Computed values

We ran r2SCAN+rVV10 on an F atom (bonded to Si; F-Si 1.59 Å; one of 2 alike) of intact adsorbed SiF4 on β-Si₃N₄(0001) surface with 6.0 NH₂ and 6.0 NH groups per nm² (surface coverage 0.67 nm⁻²) and found that its height z (z = 0 at the top heavy atom of the adsorbate-free surface) is 2.9 angstrom. We ran r²SCAN on an O atom (bonded to 2 In and 1 Zn; to 3 In and 1 Zn without the defect; 3.65 Å from the defect) at interstitial H (charge -1; as a hydroxyl; nearest metals Ga at 2.4 Å, In at 2.6 Å, In at 2.7 Å, In at 2.8 Å and In at 3.2 Å) in amorphous In-Ga-Zn-O (In:Ga:Zn = 4:1:1) (remark: such values missed their lab check; a learned potential made the glass; metals trap two of the electrons, and in HSE06 such forms are almost never as stable as charge +1; includes a lasting rearrangement of the glass) and found that its C_Q(¹⁷O) is 2.65 MHz and its ηQ is 0.40. We ran B3LYP-D4/C-PCM on the first transition state in the aqueous cleavage of the Si-O bond of Si(OH)F2-OH by OH⁻ (3 further explicit waters, etchant at 1 mol/L, associative path; at this point: Si-O forms and H transfer) and found that its silicon–oxygen separation along the bond to the leaving group is 1.620 angstrom, its imaginary frequency magnitude is 113 cm⁻¹, its incipient Si–O bond length is 2.293 angstrom and its angle between the forming bond and the leaving-group bond is 87 deg. We ran HSE06 on r2SCAN+rVV10 geometries on vacancy-compensated Mg-doped Pca2₁ Hf₀.₅Zr₀.₅O₂, Mg on 3.12% of cation sites and vacancies on 1.56% of O sites (in-plane cell vectors of the polar phase's (111) plane scaled by 0% biaxial strain, own orientation of lowest energy, one special quasi-random Zr₁₆Hf₁₅MgO₆₃ cell) (remark: not checked against measurements) and found that its E_HOMO − E_HOMO(polar Pca2_1 film), anion-aligned is 0.00 eV and its conduction band minimum relative to that of the polar Pca21 film (aligned at the anions) is 0.00 eV. When the reaction iPr-dad* → CH3CH(CH3)NCHCNCH(CH3)CH3* + H* on Co/Si-terminated CoSi(100) (iPr-dad: 1,4-diisopropyl-1,4-diazabutadiene) is calculated with RPBE//rev-vdW-DF2, the barrier height from the adsorbed reactant to the transition state is 0.59 eV and the apparent activation barrier, referenced to the gas-phase reactant is 0.06 eV. We ran r2SCAN+rVV10 on trisilylamine adsorbed on hydroxylated monoclinic ZrO2(-111), with 4.5 bridging OH per nm² (associative (non-dissociative) adsorption at 0.75 nm⁻²) (remark: not checked against measurements) and found that its electronic adsorption energy ΔE_ads, exothermic negative is -1.45 eV. We ran rev-vdW-DF2 on the elementary step CNH* → CN* + H* at the Co/Si-terminated (110) surface of CoSi₂ (remark: not checked against measurements) and found that its ΔE_rxn (species adsorbed separately) is 0.12 eV. We ran r2SCAN+rVV10 on SiBr₄ on bare alpha-Al₂O₃(0001) (associative (non-dissociative) adsorption at 0.73 nm⁻²) (remark: not checked against measurements; at best metastable, as a reacted form is lower in r2SCAN+rVV10) and found that its electronic adsorption energy ΔE_ads, exothermic negative is -0.81 eV. When a Cl atom (bonded to Si) of intact adsorbed SiCl4 on clean Mo(110) (surface coverage 0.89 nm⁻²) is calculated with PBEsol ΔSCF on r2SCAN+rVV10 geometries (remark: not checked against measurements; at best metastable, as a reacted form is lower; a charge-transfer final state, so the main line may lie higher), the ΔBE(Cl 2p3/2) vs. Cl bonded to Si in SiCl₄(g) (adsorbate-free surface work function Φ added) is -1.34 eV. When a Ga atom (bonded to 5 O; 3.32 Å from the defect) at interstitial H (charge -1; as a hydroxyl; nearest metals Ga at 2.4 Å, Ga at 2.4 Å, Ga at 2.4 Å, Ga at 2.5 Å and Ga at 2.8 Å) in amorphous In-Ga-Zn-O (In:Ga:Zn = 1:4:1) is calculated with r²SCAN (remark: not checked against measurements; a learned potential made the glass; it may ionize in a larger cell; metals trap two of the electrons, and in HSE06 such forms are almost never as stable as charge +1; without the cell's charged background, about 0.2 eV higher per unit of positive charge; with the core hole its sign may differ), the Ga 1s binding energy shift in the initial-state approximation, relative to the Ga mean in the pristine film is -0.06 eV and the Ga 1s binding energy shift in the initial-state approximation, relative to the same atom without the defect is -0.10 eV. When the reaction Hf* + 4 F* + 2 Hacac(g) → HfF2(acac)2(g) + 2 HF(g) at the added Hf atom (originally bonded to 6 F) on (100) HfF₄ with one additional HfF₄ unit (1.52 nm² surface cell) is calculated with HSE06-D3(BJ)//r2SCAN+rVV10 (remark: r2SCAN+rVV10 missed its lab check on which materials etch), the energy of the overall reaction per atom removed is 1.14 eV. When an unsupported (001) film with a thickness of 0.35 nm, made of dinickel silicide in Pnma (6-atomic-layer slab, Ni-terminated on both sides, unrelaxed spacing of 0.64 Å to the subsurface Si layer) is calculated with RPBE on rescaled r2SCAN geometries (remark: this method missed its lab check on elements' work functions), the work function Φ is 4.36 eV.